First-principles data

Formula	Space group	System	Functional	Remark	Result
W(s) formation from WO₂Cl₂(g) and 3 H₂(g) with 2 HCl(g) and 2 H₂O(g) as by-products	-	-	RPBE//rev-vdW-DF2	this method missed its lab check, putting depositions too far uphill	electronic reaction energy 0.99 eV; reaction free energy with each gas at 1 bar (200 °C) 1.21 eV; reaction free energy with each gas at 1 bar (300 °C) 1.18 eV; reaction free energy with each gas at 1 bar (400 °C) 1.16 eV
monoclinic hafnium(IV) oxide	#14	substitutional P impurity at the Hf site, net charge +1, off-centre P in the optimised geometry	PBEsol (partly with r²SCAN force constants) + T-matrix	not checked against measurements; the defect's scattering is probably a little low; a charged defect's resonance can depend on the cell's size; the host's anharmonic force constants fit less well than usual	lowest resonant phonon-scattering frequency (sharp or broad, from the scattering phase shifts) 2.2 THz
tetragonal strontium titanium trioxide	-	substitutional Os impurity at the Ti site, μ_tot(q = +4) = 0 μB, μ_tot(q = +3) = 1 μB	DFT (r2SCAN)	the carrier changes its orbital on the way; depends on the cell's size; may include a distortion of the host itself; from an extrapolated curve; such barriers missed their lab check, and real ones can be far lower	classical capture barrier from the configuration-coordinate curves (electron capture at charge +4) 0.57 eV
indium gallium oxide (amorphous, 1 In per 2 Ga)	-	O atom (bonded to 1 In and 2 Ga; 3.73 Å from the defect) at an O vacancy (charge 0; the missing O was bonded to 2 In and 2 Ga; nearest metals Ga at 1.5 Å, In at 1.8 Å, In at 2.2 Å, Ga at 2.5 Å and Ga at 3.7 Å)	HSE06 on r²SCAN geometries	such values missed their lab check; a learned potential made the glass	quadrupole coupling C_Q of ¹⁷O 5.49 MHz
wurtzite-type AlN with lithium substituted on 8.33% and tantalum on 8.33% of the cation sites	-	cell relaxed to zero stress, single Al₄₀Li₄Ta₄N₄₈ SQS, lowest-energy polarization inversion path found with no imposed uniformity, 48 f.u.	HSE06 on r²SCAN+rVV10 geometries	not checked against measurements	switching barrier 54.6 meV per formula unit
bromellite (beryllium monoxide)	-	diffusion of the In_{Be}-V_{Be} complex, path: the lowest for long-range travel within one plane, charge -1	hybrid DFT (HSE06)	not checked against measurements	migration barrier 2.16 eV
Pt(MeCp)Me3 adsorbed on hydroxylated bixbyite In2O3(111), with 3.4 bridging OH per nm²	-	adsorbed without dissociation, 0.56/nm²	RPBE-D3//r²SCAN+rVV10	not checked against measurements	adsorption energy (negative if bound) -0.83 eV
amorphous InGaZnO₄ cooled from the melt at 3 K/ps	-	In atom (bonded to 5 O; 2.86 Å from the defect) at an O vacancy (charge +2; the missing O was bonded to 2 In and 1 Ga; nearest metals Ga at 2.3 Å, In at 2.5 Å, Zn at 2.6 Å, In at 2.9 Å and Zn at 3.2 Å)	LAK on r²SCAN geometries	such values missed their lab check, which had only other elements; a learned potential made the glass; includes a lasting rearrangement of the glass; the sign means little, as η is near 1	quadrupole coupling C_Q of ¹¹⁵In -103 MHz
(0001) surface of ruthenium with every fcc hollow occupied by one hydrogen atom	-	N atom (bonded to 2 H and C, and to Ru of the surface; donating an H bond to O) of intact adsorbed (3-aminopropyl)triethoxysilane, adsorbed at an areal density of 0.63/nm²	RPBE ΔSCF on r²SCAN+rVV10 geometries	not checked against measurements; at best metastable, as a reacted form is lower	core-level N 1s binding-energy shift (relative to N bonded to 2 H and C in gaseous APTES, after adding the adsorbate-free surface's work function) -0.52 eV
Si₀.₅Ge₀.₅(100) (2×1) reconstruction with one F on each atom of the dimers	-	etch step (*Si)2(*SiF)GeF + HF(g) → (*Si)2GeF2 + *SiHF (HF breaking the Ge-Si dimer bond), initial first coordination shell of one Ge: F at 1.74 Å and Si at 2.40, 2.41, 2.46 Å, in-plane cell area 1.22 nm²	rev-vdW-DF2//r²SCAN+rVV10	not checked against measurements; one random arrangement of the alloy	adsorption energy before reaction (negative if bound) -0.49 eV
4H-SiC	P63mc	Ni on Si's site, 4H polytype, hexagonal (h) Si site, charge -2, 2 unpaired electrons, no free-carrier scattering, 1e20 defects/cm³, averaged over directions	r²SCAN + T-matrix and Boltzmann transport	this method missed its lab check on dopants that give free carriers; the defect's scattering is probably a little low; leaves out scattering by the defect's spin or reorientation	lattice thermal conductivity at 200 K 295 W/(m K); lattice thermal conductivity at 400 K 128 W/(m K); lattice thermal conductivity at 600 K 87.7 W/(m K)
CH₂CHCHCH* dissociation to CH₂CHCCH* + H* at the (100) surface of rhodium	-	-	optB88-vdW//rev-vdW-DF2	the same calculation in rev-vdW-DF2 missed its lab check	activation barrier from the adsorbed reactant 0.38 eV
amorphous In-Ga oxide (In:Ga = 2:1)	-	O atom (neighbours In at 2.06 Å (which has 6 O), In at 2.06 Å (7 O), In at 2.08 Å (6 O)), defect-free, quenched sample 7, 1 eV broadening, energy scale calibrated to ZnO's measured peak	r²SCAN with a full core hole	such values missed their lab check; a learned potential made the glass	onset of the O K-edge absorption (where the cross-section reaches 0.25 Mb) 531.39 eV; centroid of the O K-edge absorption (over 528 to 548 eV) 538.46 eV; peak energy of the O K-edge absorption (1st of 4 peaks) 532.9 eV; peak energy of the O K-edge absorption (2nd of 4 peaks) 535.2 eV; peak energy of the O K-edge absorption (3rd of 4 peaks) 538.8 eV; peak energy of the O K-edge absorption (4th of 4 peaks) 546.9 eV
atomic carbon incorporated interstitially just below the Al-terminated (100) facet of NiAl	-	1.5 × 10¹⁴ C atoms/cm², most stable position in the 2.15–4.3 Å depth range	BEEF-vdW on rescaled rev-vdW-DF2 geometries	the same calculation in rev-vdW-DF2 missed its lab check on pure metals	energy relative to C on the surface 2.86 eV
gallium zinc oxide (amorphous, 2 Ga per 1 Zn)	-	O atom (bonded to 3 Ga and 1 Zn; 2.93 Å from the defect) at an O vacancy (charge +2; the missing O was bonded to 3 Ga; nearest metals Ga at 2.3 Å, Ga at 2.4 Å, Ga at 2.7 Å, Zn at 2.9 Å and Ga at 3.1 Å)	DFT (r2SCAN)	such values missed their lab check; a learned potential made the glass; includes a lasting rearrangement of the glass	quadrupole coupling C_Q of ¹⁷O 4.47 MHz; field-gradient asymmetry η 0.36
a regular Zn-O bond near the interface of amorphous Al2O3 on ZnO(11-20)	-	0.1 Å into the ZnO from interface 1, total charge 0, reaction: Zn-O + H2 → Zn-H + H-O	RPBE	one path at one site in one model; the reactants have a lower arrangement; not checked against measurements	energy of the initial state relative to the neutral site alone and H2 in the gas 2.65 eV
gas-phase abstraction by NH₂ from the iridium dicarbonyl Ir(EtCp)(CO)2, yielding Ir(cyclo[C(CH₂CH₂)CHCHCHCH])(CO)₂ and NH₃	-	-	PBE0-D3(BJ)//ωB97X-D3(BJ)	the same calculation in ωB97M-V missed its lab check on activation energies	activation enthalpy at 298 K (from separated reactants, doublet path) 12.7 kJ/mol
CuCl adsorbate on Al/Cu-terminated θ-phase CuAl₂(101)	-	-	rev-vdW-DF2	this method missed its lab check on binding energies	harmonic free energy of adsorption at 10 Pa (200 °C) -2.29 eV; harmonic free energy of adsorption at 10 Pa (300 °C) -2.05 eV; harmonic free energy of adsorption at 10 Pa (400 °C) -1.82 eV
single-layer WSe₂	-	one impact of a neutral 15 eV Ar atom, at normal incidence, trajectory 0.51 Å from the outermost Se and 1.48 Å from W lying 1.7 Å below the top, 0 K substrate, depths referenced to the uppermost host atom, positive downward, negative above it	r²SCAN molecular dynamics	one trajectory, not a mean	kinetic energy of the projectile (at 1.3 fs) 15.01 eV; kinetic energy of the projectile (at 8.9 fs) 14.93 eV; kinetic energy of the projectile (at 16.6 fs) 14.12 eV; kinetic energy of the projectile (at 24.9 fs) 9.60 eV; kinetic energy of the projectile (at 31.3 fs) 3.46 eV; kinetic energy of the projectile (at 40.8 fs) 2.13 eV
rock-salt CaO with 1 Ba for Ca in 16 formula units	-	stress-free, space group Im-3m, pseudocubic axes a ≤ b ≤ c	DFT (LDA)	the same calculation in r2SCAN+rVV10 missed its lab check	soft-mode frequency along a 106 cm-1; soft-mode frequency along b 106 cm-1; soft-mode frequency along c 106 cm-1; soft-mode share of the ionic permittivity along a 0.11; soft-mode share of the ionic permittivity along b 0.11; soft-mode share of the ionic permittivity along c 0.11
gas-phase protolysis TaH3Cp2 + PH3 → TaH3(PH2)Cp + CpH	-	-	ωB97X-D3(BJ)	-	reaction entropy at 298 K and 1 bar 48.9 J/(mol K); zero-point contribution to the reaction enthalpy -0.2 kJ/mol
P63mc AlN containing 1.3×10²¹ cm⁻³ of Tl_Al substitutional defects (2.78% of Al sites)	-	periodically doped with neutral impurities, r2SCAN cell parameters from before doping, excluding SOC	LAK on r²SCAN geometries	not checked against measurements	calculated mean energy of the impurity band in the gap (above the valence band edge) 4.70 eV; calculated bottom of the impurity band in the gap (above the valence band edge) 4.40 eV; calculated top of the impurity band in the gap (above the valence band edge) 4.82 eV; filling of the impurity band in the gap 0.0 %; share on Tl of the impurity band in the gap 40 %; share on Tl's neighbors of the impurity band in the gap 44 %
1L-SiTe in the SnS-type phase	-	with the polar displacement turned along the zigzag axis, on the polar form's lattice	DFT-PBEsol	not checked against measurements; the gap closes away from the polar form, so it's sensitive to the k-mesh; the gap closes, so it's sensitive to the k-mesh	energy relative to the polar form 15.74 meV per 4-atom cell
interstitial O near the Ge(001)/HfO₂ interface	-	1.1 Å into the Ge from interface 1, the upper (001) face of Ge against HfO2, bonded to 2 Ge at charge +2, bonded to 1 Ge + 1 Hf at charge -2	hybrid DFT (HSE06)	one site in one model; includes a wider rearrangement of the stack; not converged with the cell's size; this method missed its lab check; includes rebonding	mass-weighted displacement ΔQ between the charge states (+2/0) 12.7 amu^½ Å
slab model of the orthorhombic Pca21 ZrO₂ (001) surface (free-standing, 6 cation layers)	-	polar c axis, 1 × 2 in-plane cell, 2 OH⁻/H⁺ pairs (OH⁻ added to the positive face, H⁺ to the negative face), Ta_Zr and N_O co-doping at 1 and 1 per 53 Å² cell, dopants at the negative face in its outermost cation layer	r²SCAN+rVV10	not checked against measurements	shortest distance from Ta to N 3.93 Å; mean change in the bond vectors far from the dopants 0.00 Å
wurtzite aluminium nitride	-	interstitial H adjacent to a substitutional Zr impurity at the Al site, charge 0, Cs symmetry, local vibrational mode: the 3rd highest of 3	PBEsol at r²SCAN's lattice	-	harmonic wavenumber 1240 cm-1
indium zinc oxide (amorphous, 1 In per 2 Zn)	-	In atom (with a share of the trapped electrons; neighbours O at 2.08, 2.19 and 2.26 Å; nearest metal Zn at 2.62 Å; 3.16 Å from the defect) at interstitial H (charge -1; as a hydroxyl; nearest metals Zn at 2.4 Å, Zn at 2.5 Å, Zn at 2.5 Å, Zn at 2.5 Å and In at 3.1 Å)	HSE06 ΔSCF on r²SCAN geometries	not checked against measurements; a learned potential made the glass; it may ionize in a larger cell; metals trap two of the electrons, and in HSE06 such forms are almost never as stable as charge +1; includes a lasting rearrangement of the glass; without the cell's charged background, about 0.2 eV higher per unit of positive charge	core-level In 3d binding-energy shift (relative to its element's mean in the defect-free film) -0.53 eV
gaseous VH	-	name: vanadium monohydride	binary-encounter-Bethe (BEB) theory on G0W0 levels//ωB97X-D3(BJ)	not checked against measurements	peak total electron-impact ionization cross section 5.81 Å²; electron energy at the peak of the ionization cross section 63 eV
a-In–Ga–Zn–O with cation ratio In:Ga:Zn = 2:1:3	-	O atom (bonded to 1 In and 2 Zn; 3.39 Å from the defect) at interstitial H (charge +1; as a hydroxyl; nearest metals Ga at 2.2 Å, Zn at 2.4 Å, Zn at 2.6 Å, Ga at 2.9 Å and In at 2.9 Å)	LAK on r²SCAN geometries	such values missed their lab check; a learned potential made the glass	quadrupole coupling C_Q of ¹⁷O 5.10 MHz
α-Al2O3	R-3c	C on Al's site next to Zr on Al's site, charge -1, spin 1/2, about C1 symmetry, nucleus: O with 3 Al at 1.78 to 1.92 Å and 1 Zr at 2.82 Å, 2.7 Å from the atom with the most spin	hybrid DFT (HSE06)	this charge is never the stable one	isotropic ¹⁷O hyperfine coupling a -3.96 MHz; axial ¹⁷O hyperfine coupling b (A∥ = a + 2b) -1.58 MHz; quadrupole coupling eQVzz/h of ¹⁷O 2.55 MHz; field-gradient asymmetry η 0.60; net spin on the atom (in its Voronoi cell) 0.008 electrons; net s spin on the atom (in its PAW sphere) 0.001 electrons
Si dangling bond (backed by three O) with added Br near the interface of SiO2 on Si0.75Ge0.25(001) strained to Si	-	a-SiO₂ side of interface 2, d = 3.6 Å	DFT (r2SCAN)	one site in one model; the site was built around H, so may be tight; a lower structure may be missing; not checked against measurements	passivation reaction energy (negative if exothermic) exchanging atoms with Br2 molecules (Fermi level at mid-gap of Si0.75Ge0.25) -3.18 eV; passivation reaction energy (negative if exothermic) from HBr, releasing 1/2 H2 (Fermi level at mid-gap of Si0.75Ge0.25) -2.64 eV
gas-phase dissociative electron attachment e⁻ + Se(NH2)(NEt2) → Se(NH2) + NEt2⁻	-	-	CCSD(T)//ωB97X-D3(BJ)	not checked against measurements	thermochemical threshold energy at 0 K 1.28 eV